Simulation summary

crystal, symmetry, system, method, remark, result
"Br-doped γ-InSe (space group R3m), 3.12% Br on the Se sublattice, 5.3×10²⁰ cm⁻³", -, "bulk layered crystal, periodic array of neutral dopants, site beside 3 In (in its layer's upper half, along z), at the undoped r2SCAN+rVV10 lattice, site symmetry 3m", r2SCAN+rVV10, "not checked against measurements; another form is close in energy, and other methods may prefer it; rough, as the carriers share unlike valleys", average relative lattice constant change expected on relaxing the supercell 0.121 %; Δc/c upon cell relaxation -0.085 %; linear strain transverse to c on releasing the cell constraint 0.225 %; lattice strain Δa/a0 normalised by the number of dopant atoms per unit volume 2.29 Å3; computed lattice-strain contribution to the doping-induced band gap change -0.039 eV
F/α-cristobalite SiO2(101) at a coverage of 4.9 nm⁻², -, "etch step (*O)3SiF + ClF3(g) → (*O)2SiF2 + *OClF2 (ClF3 breaking the Si-O back bond), 1.63 nm² cell", RPBE//r2SCAN+rVV10, not checked against measurements, "ΔE_rxn (separated reactants → product, best site found) 0.95 eV"
6L-MoSe2 in the AbA-BcB-AbA-BcB-AbA-BcB configuration, -, "sites lettered from the bottom, anions in capitals", optB86b-vdW, not checked against measurements; sensitive to the choice of valence shells, binding energy per pair of adjacent layers 24.97 meV Å⁻²
3C-SiC, -, "Pt_Si defect, in its lowest form at each charge", r²SCAN, not checked against measurements, "trace of the relaxation volume tensor for q = +1, EF at the VBM 6.2 Å3; relaxation volume in charge state +1 with the Fermi level at the conduction band minimum 5.7 Å3; lowest (most negative or least positive) strain derivative of the formation energy among defect orientations, (001) biaxial tension, charge state +1, Fermi level at the valence band maximum -152 meV/%; (dE_f/dε_∥)_max over orientations, (001) biaxial strain, tension positive, q = +1, EF = E_VBM -51 meV/%; strain derivative of the defect formation energy for uniaxial stress along [110] (tensile strain positive), charge state +1, EF at the VBM, minimum over defect orientations -81 meV/%; max. dE_f/dε over orientations (uniaxial stress ∥ [110], tensile ε > 0, q = +1, EF = E_VBM) -27 meV/%"
uncovered GaAs(110) surface, -, "reaction WF6 → WF5* + F* (dissociative adsorption), 1.35 nm² cell", r2SCAN+rVV10, not checked against measurements, E_ads before reaction (negative = bound) -0.51 eV; reaction energy from separated reactants to product -0.38 eV
TS4 for the aqueous cleavage of the Si-N bond in the SiF3-NHSiH3 cluster model of silicon nitride by H3PO4, -, "1 further explicit water, etchant at 1 mol/L, associative path; at this point: Si-N breaks and 2 H transfers", ωB97M-V/SMD//B3LYP-D4, -, Wiberg bond index of the Si–N bond to the leaving group 0.04; IAO atomic charge at the Si centre 2.03 e; IAO atomic charge on the departing N atom -1.02 e
alpha-Al2O3, #167, "Ag_i defect, charge 0, spin 1/2, about C3 symmetry, nucleus: O with 4 Al at 1.80 to 2.00 Å, 4.42 Å from the atom with the most spin, mean of 3 alike", HSE06, this charge is never the stable one, isotropic hyperfine parameter a for ¹⁷O -8.86 MHz; anisotropic ¹⁷O hyperfine coupling constant b (A∥ = a + 2b) -0.66 MHz; ¹⁷O nuclear quadrupole coupling e²Qq/h -2.34 MHz; quadrupolar asymmetry parameter ηQ 0.89; net unpaired spin inside the atomic Voronoi polyhedron 0.004 electrons; integrated s spin density inside the atomic PAW sphere 0.001 electrons
amorphous In-Zn oxide (In:Zn = 1:2), -, "O atom (of a hydroxyl; neighbours Zn at 2.05 Å (which has 4 O), Zn at 2.23 Å (4 O), In at 2.29 Å (6 O), Zn at 2.44 Å (5 O); H at 0.972 Å; 0.97 Å from the defect) at interstitial H (charge +1; as a hydroxyl; nearest metals Zn at 2.4 Å, Zn at 2.6 Å, Zn at 2.6 Å, In at 2.7 Å and Zn at 2.8 Å), 1 eV broadening, energy scale calibrated to ZnO's measured peak", r2SCAN with half a core hole, not checked against measurements; a learned potential made the glass, X-ray absorption cross section at the single peak of the oxygen K edge 1.46 Mb
gaseous VCl3(NHMe), -, name: trichloro(methylamido)vanadium, G0W0@ωB97X-D3(BJ)//ωB97X-D3(BJ), not checked against measurements, "vertical ionization energy from occupied level 13 (counted from the HOMO, degenerate levels as one) 13.5 eV; vertical ionization energy from occupied level 14 (counted from the HOMO, degenerate levels as one) 15.6 eV; vertical ionization energy from occupied level 15 (counted from the HOMO, degenerate levels as one) 15.9 eV; vertical ionization energy from occupied level 16 (counted from the HOMO, degenerate levels as one) 17.4 eV; vertical ionization energy from occupied level 17 (counted from the HOMO, degenerate levels as one) 22.6 eV; vertical ionization energy from occupied level 18 (counted from the HOMO, degenerate levels as one) 24.6 eV"
B_Ti in a-TiB2, -, mean over sites, r²SCAN, not checked against measurements; a learned potential made the glass; some hops don't start from their lowest state; some hops differ from the host atom's; some hops end in hardly any well; only 2 sites gave a value; sites were chosen for an easy hop of the host's atom, excess activation energy of vacancy-mediated hopping over Ti's own (hop barrier difference less vacancy binding) -0.83 eV
Si2Cl6(ads) → 2 SiCl3(ads) on TaSi2(10-12) (Si-terminated) with a preadsorbed Br coverage of 6.5 nm⁻², -, 1.53 nm² cell, RPBE//rev-vdW-DF2, "the surface itself rearranges; the layer rearranges into a higher form than its reference, and a lower one may exist; further bonds break past the saddle", "ETS relative to the gas-phase reactant 5.01 eV; ETS(covered) − ETS(clean), both relative to the gas phase 3.35 eV"
hexagonal La2O3, P-3m1, "Hf on La's site next to a vacancy of O, charge -2, spin 3/2, on the O site with 4 La at a mean 2.39 Å, about C3v symmetry, nucleus: O with 1 Hf at 2.02 Å and 3 La at 2.43 to 2.67 Å, 2.67 Å from the atom with the most spin, mean of 3 alike", r2SCAN on HSE06 geometries, the ground state is unsure; in a test radical the isotropic part was over 25% off the all-electron value, isotropic hyperfine parameter a for ¹⁷O -3.54 MHz; anisotropic ¹⁷O hyperfine coupling constant b (A∥ = a + 2b) -1.16 MHz
dimerized Si(100)-(2×1) with one terminal Si-H bond per dimer atom, -, "etch step H2O2(g) → H2O (near the surface, with no covalent bond to it) + O (on the site's neighbour Si and a further Si), with the surface's Si-Si parted (the first reaction of H2O2 near the Si-Si back bond of (*Si)2(*SiH)SiH; biaxially strained by -2%), 1.14 nm² cell", RPBE//r2SCAN+rVV10, not checked against measurements, adsorption energy E_ads before reaction (negative = exothermic) 0.17 eV
the aqueous cleavage of the Si-N bond of SiF2-NH in the ring SiF2NH(SiH2NH)2 (a cluster model of silicon nitride) by water (helped by H3PO4), -, "3 further explicit waters, etchant at 1 mol/L, an alternative to the lowest path found, associative path", LC-ωPBE-D3(BJ)/SMD//B3LYP-D4, this method missed its lab check; the vibrations don't confirm a saddle; ωB97M-V's Si-N barriers are far below those from measured etch rates, Δ‡G at 25 °C (greatest increase from the reactants or any preceding local minimum) 80.2 kJ mol⁻¹
reaction Ru(C6H6)(tmm)* → Ru(tmm)* + C6H6* on Ru(0001) precovered with 10.1 H per nm², -, "1.59 nm² cell, tmm: trimethylenemethane", harmonic transition-state theory on optB88-vdW//rev-vdW-DF2, "the same calculation in rev-vdW-DF2 missed its lab check on clean surfaces' barriers; the search may have missed a lower arrangement of the layer; DFT didn't follow the whole path; may be too fast, as any rise to the separated fragments isn't counted", log10 of the forward rate coefficient in s⁻¹ at 200 °C 2.5; log10 of the forward rate coefficient in s⁻¹ at 300 °C 4.3; log10 of the forward rate coefficient in s⁻¹ at 400 °C 5.5
HfO2, Pca21, "Si on Hf's site next to a vacancy of O, charge -1, spin 1/2, on the O site with 3 Hf at a mean 2.10 Å, about C1 symmetry", r2SCAN on HSE06 geometries, the electron may be partly the host's own, sum of Hf atomic spin populations 0.20 electrons; sum of O atomic spin populations 0.31 electrons; sum of Si atomic spin populations 0.49 electrons
reaction Mo(CH2CHCH2)Cp(CO)2* + O* → Mo(cyclo[CCHCHCHCH])(CH2CHCH2)(CO)2* + OH* on Mo(110) precovered with 4.6 O per nm², -, 1.75 nm² cell, optB88-vdW//rev-vdW-DF2, "the same calculation in rev-vdW-DF2 missed its lab check on clean surfaces' barriers; the barrier may be too high, as the path starts above the reactants' lowest state", activation energy Ea (reference: reactants adsorbed separately) 2.31 eV
"Si-substituted GaP (F-43m, Ga-site dopant fraction 6.25%, dopant concentration 1.5×10²¹ cm⁻³)", -, "periodic array of neutral dopants, at the undoped r2SCAN lattice, no spin-orbit coupling", LAK on r2SCAN geometries, the same calculation in HSE06 missed its lab check, computed change in the gap between the host-like VBM and CBM on doping -0.047 eV
a-In-Ga-O (cation ratio In:Ga = 1:5), -, "H atom (neighbours Ga at 1.74 Å (which has 4 O), Ga at 1.77 Å (4 O); nearest O at 2.41 and 2.42 Å) at an O vacancy with two H 4.2 and 7.2 Å away (charge +2; as one H on metal and a hydroxyl; the missing O was bonded to 3 Ga; the metals nearest to the vacant site are Ga at 1.9 Å, Ga at 2.2 Å, Ga at 2.3 Å, Ga at 3.0 Å and Ga at 3.0 Å)", HSE06 on r2SCAN geometries, "such values missed their lab check, which had only other elements; a learned potential made the glass", nuclear quadrupole coupling constant C_Q of ²H -0.041 MHz; ηQ 0.87
HfZrO4, #7, "W_Hf defect, polar orthorhombic phase, Hf and Zr in alternate (001) planes, charge 0, spin 1, about C1 symmetry, nucleus: W with 7 O at 2.03 to 2.26 Å, part of the defect and with the most spin", HSE06, "transition-metal guests' couplings missed their lab check; much of the isotropic part may be the PAW potential's error; the PAW potential made test molecules' isotropic parts too large; the orbital term is left out, and may be large; the isotropic part lacks core polarization; in a test radical the isotropic part was over 25% off the all-electron value", isotropic hyperfine parameter a for ¹⁸³W -182 MHz
a-In-Ga-O (cation ratio In:Ga = 2:1), -, "O atom (neighbours In at 2.11 Å (which has 6 O), In at 2.13 Å (5 O), In at 2.23 Å (5 O), In at 2.25 Å (6 O)), defect-free, quenched sample 5", HSE06 ΔSCF on r2SCAN geometries, not checked against measurements; a learned potential made the glass, O 1s core-level shift (CLS) from the mean O binding energy in the pristine film 0.02 eV
an α-In2Se3-type monolayer of GaInSe2Te (Se-Ga-Te-In-Se from the bottom), -, "the polar form is the one with its fourfold metal below, uniform polarization reversal at fixed lattice, starting with the fourfold metal below and sixfold above, s is the path length over all atoms", r2SCAN+rVV10, "not checked against measurements; rough, as the gap is nearly or fully closed", electrostatic potential difference at s = 2.45 Å (top vacuum minus bottom vacuum) -0.12 V; electrostatic potential difference at s = 2.75 Å (top vacuum minus bottom vacuum) 0.03 V; electrostatic potential difference at s = 3.14 Å (top vacuum minus bottom vacuum) 0.28 V; electrostatic potential difference at s = 3.49 Å (top vacuum minus bottom vacuum) 0.58 V; electrostatic potential difference at s = 3.87 Å (top vacuum minus bottom vacuum) 0.88 V; electrostatic potential difference at s = 4.23 Å (top vacuum minus bottom vacuum) 0.99 V
amorphous In-Ga-Zn-O (In:Ga:Zn = 2:3:1), -, "O atom (bonded to 1 In and 2 Ga; 3.42 Å from the defect) at an O vacancy holding one H (charge +1; as H on metal; the missing O was bonded to 1 In, 2 Ga and 1 Zn; nearest metals Ga at 1.8 Å, Zn at 2.2 Å, In at 2.4 Å, Ga at 3.1 Å and Zn at 3.5 Å)", r²SCAN, such values missed their lab check; a learned potential made the glass; includes a lasting rearrangement of the glass, ¹⁷O QCC (C_Q) 5.30 MHz; ηQ 0.75
ZrSiO4, I41/amd, Au on Zr's site, DD-RSH-CAM, "spin-orbit coupling matters here, and is left out; less sure for a partly filled d or f shell", (2+/0) CTL above the VBM 1.74 eV; (2+/0) CTL below the CBM 6.25 eV; (0/1−) CTL above the VBM 2.40 eV; (0/1−) CTL below the CBM 5.60 eV; (1−/2−) CTL above the VBM 3.10 eV; (1−/2−) CTL below the CBM 4.90 eV